Computed values

- Al1 Ba2 Ga1 (space group R3m), +4.5% biaxial strain in the (0001) plane: LDA (VWN) theoretical bandgap 0.00 eV